r2SCAN+rVV10 run on p(2×2) asymmetric-dimer reconstruction of clean Si(100), surface Si atom (bonded to 3 Si, and to N of the adsorbate; 0.4 Å below the adsorbate-free surface's top heavy atom; one of 2 alike) beside intact adsorbed Hf(NEtMe)4, coverage 0.42 × 10¹⁴ cm⁻² finished: min. Si-Si bond distance = 2.34 angstrom, maximum Si–Si bond length = 2.37 angstrom, interatomic distance of the Si-N bond (substrate to adsorbate) = 1.86 angstrom